Computed values

With HSE06, we obtain for neutral V<sub>Pd</sub> (site 5 of 5) in HfPd<sub>14</sub>Ag intermetallic (P4/mmm) (32-site supercell) a density of states N(E) averaged over approximately E<sub>F</sub> ± 0.4 eV of 0.691 states/eV per atom.
With TPSS, we obtain for tungsten arsenide (WAs) (Pnma) a density of states N(E) averaged over approximately E<sub>F</sub> ± 0.4 eV of 0.521 states/eV per atom.
Calculations on neutral Zn<sub>Au</sub> (next to 2 Ag, 3 Au and 7 Zn) in Au<sub>5</sub>Ag<sub>2</sub>Zn<sub>5</sub> intermetallic (C2/m) (36-site supercell) with OFR2 (remark: doubtful) yield a density of states N(E) averaged over approximately E<sub>F</sub> ± 0.4 eV of 0.288 states/eV per atom.
Calculations on Si substituting for Al in κ-Co3AlC (Pm-3m) (25% Si) with optB86b-vdW yield a density of states N(E) averaged over approximately E<sub>F</sub> ± 0.4 eV of 0.715 states/eV per atom.
With SCAN+rVV10, we obtain for ordered Hf<sub>0.25</sub>Zr<sub>0.75</sub>As<sub>0.125</sub>P<sub>0.875</sub> (Fmm2) (closely spaced dopants) a density of states N(E) averaged over approximately E<sub>F</sub> ± 0.4 eV of 0.429 states/eV per atom.
Calculations on Se<sub>Te</sub> (site 3 of 3) in ordered MoVS<sub>2.5</sub>Te<sub>1.5</sub> (Cm) (1 out of 6) with BEEF-vdW yield a density of states N(E) averaged over approximately E<sub>F</sub> ± 0.4 eV of 0.565 states/eV per atom.
With BEEF-vdW, we obtain for Sb<sub>Mn</sub> in full-Heusler MnCo<sub>2</sub>Ge (1 out of 8) a density of states N(E) averaged over approximately E<sub>F</sub> ± 0.4 eV of 0.355 states/eV per atom, a DOS spin polarization near E<sub>F</sub> of 60.98 %, a total spin magnetic moment of the cell of 38.01 μ_B and a largest local spin magnetic moment μ<sub>spin</sub> of 3.165 μ_B.
Calculations on YHfCo<sub>4</sub> intermetallic (F-43m) with MS-PBEl yield a density of states N(E) averaged over approximately E<sub>F</sub> ± 0.4 eV of 0.640 states/eV per atom, a DOS spin polarization near E<sub>F</sub> of -6.20 % and a largest local spin magnetic moment μ<sub>spin</sub> of 1.105 μ_B.
With r²SCAN+rVV10, we obtain for a neutral In vacancy (10-fold site) in In5Al (Fmmm) (24-atom cell) a density of states N(E) averaged over approximately E<sub>F</sub> ± 0.4 eV of 0.444 states/eV per atom.
With LAK, we obtain for Co<sub>Ir</sub> in Y<sub>3</sub>Ir<sub>2</sub>Pd intermetallic (Cmmm) (25% Co substitution) a density of states N(E) averaged over approximately E<sub>F</sub> ± 0.4 eV of 0.432 states/eV per atom, a DOS spin polarization near E<sub>F</sub> of 3.80 %, a total spin magnetic moment of the cell of 1.478 μ_B and a largest local spin magnetic moment μ<sub>spin</sub> of 1.728 μ_B.
With HSE06, we obtain for Sn<sub>Nb</sub> in beta-diniobium carbide (P-31m) (1 out of 18) (remark: doubtful: the average over energy may be far from the value at the Fermi level itself, and can even change the other way) a density of states N(E) averaged over approximately E<sub>F</sub> ± 0.4 eV of 0.344 states/eV per atom.
With PBEsol, we obtain for Pb<sub>Ta</sub> in TaSi<sub>2</sub> (tantalum disilicide) (P3<sub>2</sub>12) (1 out of 9) a density of states N(E) averaged over approximately E<sub>F</sub> ± 0.4 eV of 0.322 states/eV per atom.
With HSE06, we obtain for ordered Hf<sub>0.5</sub>Zr<sub>0.5</sub>Zn<sub>2</sub> (F-43m) a density of states N(E) averaged over approximately E<sub>F</sub> ± 0.4 eV of 0.834 states/eV per atom.
With r²SCAN+SOC, we obtain for Bi substituting for Sn (site 1 of 3) in Sr2Cu3ZnSn4 (C222) (1 in 12) a density of states N(E) averaged over approximately E<sub>F</sub> ± 0.4 eV of 0.342 states/eV per atom.
With r2SCAN, we obtain for a neutral La vacancy in LaPd6Bi (P4/mmm) (32-atom cell) a density of states N(E) averaged over approximately E<sub>F</sub> ± 0.4 eV of 0.412 states/eV per atom.
With HSE06, we obtain for iridium platinum palladium silicide (IrPt<sub>11</sub>Pd<sub>8</sub>Si<sub>10</sub>) (C2) a density of states N(E) averaged over approximately E<sub>F</sub> ± 0.4 eV of 0.294 states/eV per atom.
Calculations on Ge substituting for Si in Sc4Si3 (I-43d) (1 in 12) with rev-vdW-DF2 yield a density of states N(E) averaged over approximately E<sub>F</sub> ± 0.4 eV of 0.530 states/eV per atom.
With r²SCAN+D3(BJ), we obtain for Sr2RuPt3Ge4 (P-4m2) a density of states N(E) averaged over approximately E<sub>F</sub> ± 0.4 eV of 0.395 states/eV per atom.
With LDA, we obtain for neutral Ge<sub>Ni</sub> (site 1 of 3) in ordered YNi<sub>2</sub>Ge<sub>1.5</sub>Si<sub>0.5</sub> (P-4m2) (30-site supercell) a density of states N(E) averaged over approximately E<sub>F</sub> ± 0.4 eV of 0.453 states/eV per atom.
Calculations on V substituting for Ti in Ti2In5 (P4/mbm) (1 in 8) with PBEsol yield a density of states N(E) averaged over approximately E<sub>F</sub> ± 0.4 eV of 0.654 states/eV per atom.
With HSE06, we obtain for SrTiPt<sub>2</sub>Al intermetallic (I-4m2) a density of states N(E) averaged over approximately E<sub>F</sub> ± 0.4 eV of 0.703 states/eV per atom.
Calculations on neutral V<sub>Au</sub> in Ba<sub>2</sub>AuCu intermetallic (Amm2) (24-site supercell) with rev-vdW-DF2 yield a density of states N(E) averaged over approximately E<sub>F</sub> ± 0.4 eV of 0.717 states/eV per atom.
Calculations on CoSeS (P2<sub>1</sub>3) with PBEsol yield a density of states N(E) averaged over approximately E<sub>F</sub> ± 0.4 eV of 0.732 states/eV per atom.
With r2SCAN, we obtain for neutral V<sub>Cr</sub> (site 1 of 2) in chromium tin selenide (Cr<sub>4</sub>SnSe<sub>8</sub>) (R-3m) (26-site supercell) a density of states N(E) averaged over approximately E<sub>F</sub> ± 0.4 eV of 0.415 states/eV per atom, a DOS spin polarization near E<sub>F</sub> of 36.44 %, a total spin magnetic moment of the cell of 16.8 μ_B and a largest local spin magnetic moment μ<sub>spin</sub> of 3.006 μ_B.
With PBEsol, we obtain for neutral V<sub>Ru</sub> (8-fold site) in Ru<sub>3</sub>CoAl<sub>4</sub> intermetallic (P4/mmm) (32-site supercell) a density of states N(E) averaged over approximately E<sub>F</sub> ± 0.4 eV of 0.669 states/eV per atom.
Calculations on HfZr<sub>5</sub>Al<sub>6</sub> intermetallic (Ima2) (pair in the far arrangement) with LDA yield a density of states N(E) averaged over approximately E<sub>F</sub> ± 0.4 eV of 0.815 states/eV per atom.
Calculations on TiCo2P2 (I4/mmm) with optPBE-vdW yield a density of states N(E) averaged over approximately E<sub>F</sub> ± 0.4 eV of 0.705 states/eV per atom, a DOS spin polarization near E<sub>F</sub> of 5.20 % and a largest local spin magnetic moment μ<sub>spin</sub> of 0.438 μ_B.
Calculations on Ca<sub>Au</sub> in Nb<sub>3</sub>Au intermetallic (Pm-3n) (1 out of 8) with r²SCAN+SOC yield a density of states N(E) averaged over approximately E<sub>F</sub> ± 0.4 eV of 1.098 states/eV per atom.
With HSE06, we obtain for Pb<sub>As</sub> in barium arsenide (Ba<sub>2</sub>As) (I4/mmm) (1 out of 10) a density of states N(E) averaged over approximately E<sub>F</sub> ± 0.4 eV of 0.385 states/eV per atom.
With r2SCAN, we obtain for cobalt nickel germanide (Co<sub>3</sub>Ni<sub>5</sub>Ge<sub>8</sub>) (Pm) a density of states N(E) averaged over approximately E<sub>F</sub> ± 0.4 eV of 0.357 states/eV per atom.
Calculations on O<sub>C</sub> (next to 1 Hf and 5 Ti) in hafnium titanium carbide (Hf<sub>2</sub>Ti<sub>3</sub>C<sub>4</sub>) (C2/m) (1 out of 12) with r²SCAN+D3(BJ) yield a density of states N(E) averaged over approximately E<sub>F</sub> ± 0.4 eV of 0.301 states/eV per atom.
With r²SCAN+SOC, we obtain for Cl<sub>P</sub> in iron cobalt palladium phosphide (FeCoPd<sub>2</sub>P<sub>2</sub>) (P-4m2) (1 out of 8) a density of states N(E) averaged over approximately E<sub>F</sub> ± 0.4 eV of 0.450 states/eV per atom.